DFT results

TiPtZn (space group P63/mmc)
functional: r2SCAN
log moment slope with log volume: 2.93
hydrostatic bulk modulus: 167 GPa

SrMg30CoO32 (space group P4/mmm)
functional: r2SCAN+U
volume: 10 Å³ per atom

NaNiRuF6 (space group C2/m)
functional: r2SCAN+U
magnetisation: 0.083 T

Rb2TlFeCl6 (space group R-3m)
functional: r2SCAN+U+rVV10
mean electron mass: 26.00 electron masses

MnP2O7 (space group P21/c)
functional: HSE06
theoretical least direct gap: 3.70 eV

sodium zinc phosphate (NaZnPO4) (space group P21/c)
functional: r2SCAN
electron mass (at 12° from the normal to the bc plane): 0.49 m_e
electron mass (along b): 0.50 m_e
electron mass (at 12° from c): 0.52 m_e

NiCu4 (space group R-3m)
functional: r2SCAN
elastic constant (C11): 293 GPa
elastic constant (C12): 127 GPa
elastic constant (C13): 106 GPa
elastic constant (C33): 313 GPa
elastic constant (C44): 55.7 GPa
elastic constant (C14): -32.1 GPa

NiPtGeO6 (space group P-31c)
functional: r2SCAN+U
shear modulus: 81.1 GPa
Young's modulus: 209 GPa
Poisson ratio: 0.29
density: 7.60 g/cm³
hydrostatic bulk modulus: 152 GPa
universal anisotropy index: 0.54

HfV2 (space group I4122)
functional: r2SCAN
unscreened plasma energy of free electrons: 1.73 eV
least unscreened plasma energy over polarisations: 1.23 eV
lowest plasmon: 19.24 eV
sunlight absorbed by an opaque piece: 39 %
daylight through a 10 nm film: 15 %
width of hyperbolic range: 0.00 eV

CsCrV2O7 (space group P2/c)
functional: r2SCAN+U
site moments (Cr): 2.37 μB
site moments (V): 0.07 μB

LaAuZn2Al (space group Imm2)
functional: r2SCAN
theoretical band gap with spin-orbit coupling: 0.00 eV

Sc5CoPd4 (space group P4/mmm)
functional: r2SCAN
magnetisation: 0.035 T
spin polarisation at Fermi level: 4 %

LiGdCr2O8 (space group I-4m2)
functional: r2SCAN
electron density of states mass: 0.75 m_e
effective density of conduction states at 300 K: 1.6e+19 per cm³
distance to the next conduction band of its spin: 0.43 eV
distance to the conduction bottom of the other spin: 0.08 eV
hole mass: 5.2 m_e
hole density of states mass: 5.4 m_e

Sr3PdIrO6 (space group C2/c), iridium-193 Mössbauer spectra
functional: r2SCAN
isomer shift against Ir metal (Ir): -0.83 mm/s

Zr2IrAl (space group P21/m)
functional: r2SCAN
colour CIELAB (L*): 77
colour CIELAB (a*): -1
colour CIELAB (b*): 5
colour CIELAB (C*): 5

Cd4Te3S (space group Pmm2)
functional: r2SCAN + SOC
valence spin splitting: 0.00 meV
valence spin splitting coefficient α: 0.11 eV Å
conduction spin splitting: 0.00 meV
conduction spin splitting coefficient α: 0.05 eV Å

orthorhombic dicalcium stannide
functional: r2SCAN
nearest neighbours (Ca–Sn): 3.14 Å

Sr2Pd4Zn3Ge (space group P-4m2)
functional: r2SCAN
nearest neighbours (Pd–Ge): 2.52 Å
nearest neighbours (Pd–Zn): 2.52 Å
nearest neighbours (Sr–Pd): 3.32 Å

Ba2Cu5F14 (space group C2/c)
functional: r2SCAN+U
largest spin moment within a sphere: 0.80 μB
best other order less best altermagnet: -2.9 meV per magnetic atom

MnPt6Al (space group P4/mmm)
functional: r2SCAN
field gradient Vzz (Mn): 0.11 ×10²¹ V/m²
field gradient's asymmetry (Mn): 0.00
quadrupole coupling size (Mn): 0.878 MHz
highest NQR line (Mn): 0.263 MHz
field gradient Vzz (Al): -0.19 ×10²¹ V/m²
field gradient's asymmetry (Al): 0.00

ZrNi5B2 (space group Immm)
functional: r2SCAN
energy of formation: -0.5 eV per atom

KInGa2I4 (space group P2/m)
functional: r2SCAN+rVV10
distance to the next valence band: 1.46 eV

Ti4Mn2In5 (space group P2/m)
functional: r2SCAN
electrons per atom (filled shells, Ti 3d): 3.0
band centre from the Fermi level (filled shells, Ti 3d): -1.59 eV
electrons per atom (filled shells, Mn 3d): 5.7
band centre from the Fermi level (filled shells, Mn 3d): -2.58 eV
electrons per atom (filled shells, In 5s): 1.1
band centre from the Fermi level (filled shells, In 5s): -5.97 eV

CuScS2 (space group C2/m)
functional: r2SCAN
nearest neighbours (Cu–S): 2.29 Å
nearest neighbours (Sc–S): 2.58 Å

Sc7CBr12 (space group R3)
functional: r2SCAN+rVV10
mean Bader basin volume (Sc): 11.3 Å³
mean Bader basin volume (C): 19.8 Å³
mean Bader basin volume (Br): 32.6 Å³

C12H16CdK2N12O16 (space group C2/m)
functional: r2SCAN+rVV10
energy of formation: -0.9 eV per atom

Ra2LaRuO6 (space group Fm-3m)
functional: r2SCAN
sizes of spin moments (with spin-orbit coupling, Ru): 1.60 μB

Ag3Te2Cl2 (space group C2/m)
functional: r2SCAN+rVV10
mean Bader charge (Ag): 0.43 e
mean Bader charge (Te): -0.03 e
mean Bader charge (Cl): -0.62 e

Y6Ga2Al (space group P-62m)
functional: r2SCAN
field gradient Vzz (Ga): 5.22 ×10²¹ V/m²
field gradient's asymmetry (Ga): 0.00
quadrupole coupling size (Ga): 21.6 MHz
highest NQR line (Ga): 10.8 MHz
field gradient Vzz (Al): -0.85 ×10²¹ V/m²
field gradient's asymmetry (Al): 0.00

CsK2Mo3F12 (space group R-3m)
functional: r2SCAN+U
mean Bader basin volume (Cs): 32.0 Å³
mean Bader basin volume (K): 22.8 Å³
mean Bader basin volume (Mo): 12.9 Å³
mean Bader basin volume (F): 16.6 Å³

Ca2PtZn4Ge3 (space group P-4m2)
functional: r2SCAN
wavelength (dip in reflectance): 700 nm
reflectance (dip in reflectance): 40 %

tin(II) bromide iodide (SnIBr) (space group P3m1)
functional: r2SCAN+rVV10
nearest neighbours (Sn–Br): 3.01 Å
nearest neighbours (Sn–I): 3.17 Å